Co2LaSr3O8 (Cm); r²SCAN+U; volume: 13 Å³ per atom
V2MnMgO6 (C2/c); r²SCAN+U; volume: 12 Å³ per atom